DFT results

- Al substituted at the Nb position in non-crystalline Ni₆₀Nb₄₀, averaged over sites: RPBE on r2SCAN geometries (remark: the same calculation in r2SCAN missed its lab check; a learned potential made the glass; only 2 sites gave a value; sites were chosen for an easy hop of the host's atom) activation energy offset from niobium self-diffusion by vacancy hopping (migration energy difference minus vacancy binding energy) -0.33 eV